Q: What does r²SCAN give for ScIrGa2 (Cmcm)?
A: The Ga NQCC (absolute value) is 20.6 MHz and the highest-frequency Ga NQR line is 10.3 MHz.

Q: What does r²SCAN give for BaSrZrNbO6 (F-43m)?
A: The O NQCC (absolute value) is 0.641 MHz and the highest-frequency O NQR line is 0.184 MHz.

Task: estimate the r²SCAN+rVV10 result for C32H30CoN2O10 (P-1).
Answer: Co NQCC (absolute value) 114 MHz and highest-frequency Co NQR line 23.6 MHz

Q: What does r²SCAN+rVV10 give for Ba2GaGeTe5 (Cmc2_1)?
A: The Ge NQCC (absolute value) is 29.7 MHz and the highest-frequency Ge NQR line is 4.95 MHz.

Q: What does r²SCAN give for Sc4ZrAl2 (R-3m)?
A: The Al NQCC (absolute value) is 2.49 MHz and the highest-frequency Al NQR line is 0.747 MHz.

Task: estimate the r²SCAN+rVV10 result for BaSrPI (R3m).
Answer: Sr NQCC (absolute value) 26.1 MHz, highest-frequency Sr NQR line 4.35 MHz, V_zz at the P nucleus 1.30 ×10²¹ V/m², EFG asymmetry parameter η at the P site 0.00, V_zz at the I nucleus 1.57 ×10²¹ V/m² and EFG asymmetry parameter η at the I site 0.00

Task: estimate the r²SCAN+rVV10 result for C16H24N2NiO14S2 (P-1).
Answer: Ni NQCC (absolute value) 9.42 MHz, highest-frequency Ni NQR line 4.88 MHz, V_zz at the S nucleus -20.4 ×10²¹ V/m², EFG asymmetry parameter η at the S site 0.89, S NQCC (absolute value) 34.3 MHz and highest-frequency S NQR line 19.3 MHz

Q: What does r²SCAN give for Y5Sc4In4 (I4/m)?
A: The In NQCC (absolute value) is 88.1 MHz and the highest-frequency In NQR line is 14.3 MHz.

Task: estimate the r²SCAN+U result for Sr2FeAlO6 (Fm-3m).
Answer: O NQCC (absolute value) 7.38 MHz and highest-frequency O NQR line 2.21 MHz

Q: What does r²SCAN give for ScHfRuGa (P4mm)?
A: The Hf NQCC (absolute value) is 332 MHz, the highest-frequency Hf NQR line is 71.2 MHz, the V_zz at the Ru nucleus is 2.33 ×10²¹ V/m², the EFG asymmetry parameter η at the Ru site is 0.00, the Ru NQCC (absolute value) is 26.0 MHz and the highest-frequency Ru NQR line is 7.79 MHz.

Q: What does r²SCAN give for Zr3Mn2In (P4/mmm)?
A: The In NQCC (absolute value) is 210 MHz and the highest-frequency In NQR line is 34.9 MHz.

Q: What does r²SCAN give for ZrPt9Ga2 (P4/mmm)?
A: The Ga NQCC (absolute value) is 0.233 MHz and the highest-frequency Ga NQR line is 0.117 MHz.

Q: What does r²SCAN give for Pd4CuGaP (P4/mmm)?
A: The Ga NQCC (absolute value) is 9.86 MHz, the highest-frequency Ga NQR line is 4.93 MHz, the V_zz at the P nucleus is 1.48 ×10²¹ V/m² and the EFG asymmetry parameter η at the P site is 0.00.

Task: estimate the r²SCAN result for RbBiNb2O7 (Pmc21).
Answer: Bi NQCC (absolute value) 386 MHz, highest-frequency Bi NQR line 60.6 MHz, V_zz at the Nb nucleus 4.40 ×10²¹ V/m², EFG asymmetry parameter η at the Nb site 0.30, Nb NQCC (absolute value) 34.0 MHz and highest-frequency Nb NQR line 5.63 MHz

Task: estimate the r²SCAN result for La2Pt4CuAs3 (P-4m2).
Answer: Cu NQCC (absolute value) 13.0 MHz and highest-frequency Cu NQR line 6.48 MHz

Q: What does r²SCAN+U+rVV10 give for BaMnGe2Cl8 (P-1)?
A: The Mn NQCC (absolute value) is 47.1 MHz, the highest-frequency Mn NQR line is 13.6 MHz, the V_zz at the Ge nucleus is -11.3 ×10²¹ V/m², the EFG asymmetry parameter η at the Ge site is 0.24, the Ge NQCC (absolute value) is 53.7 MHz and the highest-frequency Ge NQR line is 8.91 MHz.

Task: estimate the r²SCAN result for CrB-type tantalum monoboride.
Answer: B NQCC (absolute value) 0.358 MHz and highest-frequency B NQR line 0.191 MHz

Q: What does r²SCAN+rVV10 give for RbCu2TaSe4 (Ama2)?
A: The Ta NQCC (absolute value) is 473 MHz and the highest-frequency Ta NQR line is 101 MHz.

Q: What does r²SCAN+rVV10 give for C5H5CuIN3O2 (P2_1/c)?
A: The I NQCC (absolute value) is 375 MHz and the highest-frequency I NQR line is 99.6 MHz.

Task: estimate the r²SCAN+rVV10 result for ZnInGaTe2S2 (P1).
Answer: In NQCC (absolute value) 29.9 MHz, highest-frequency In NQR line 4.96 MHz, V_zz at the Ga nucleus -1.32 ×10²¹ V/m², EFG asymmetry parameter η at the Ga site 0.59, Ga NQCC (absolute value) 5.48 MHz and highest-frequency Ga NQR line 2.89 MHz

Task: estimate the r²SCAN result for Ca3Zn2Ga (P4/mmm).
Answer: Ga NQCC (absolute value) 11.6 MHz and highest-frequency Ga NQR line 5.79 MHz

Task: estimate the r²SCAN result for Ba2Sr5Ca (Pbam).
Answer: Ca NQCC (absolute value) 0.635 MHz and highest-frequency Ca NQR line 0.132 MHz

Q: What does r²SCAN give for Sr2Cu5Ga4 (Fmmm)?
A: The Ga NQCC (absolute value) is 33.0 MHz and the highest-frequency Ga NQR line is 16.7 MHz.

Q: What does r²SCAN give for RbLuP2O7 (P2_1/c)?
A: The Lu NQCC (absolute value) is 656 MHz and the highest-frequency Lu NQR line is 136 MHz.